formula  case  functional  remark  mixing enthalpy ΔH_mix with respect to LaOBiS2 and LaOBiSe2 in the same 2D structure [meV atom⁻¹]
LaOBiSeS  sheet  GGA-PBE  doubtful: the cell and its end members may not have kept one structure  -18.88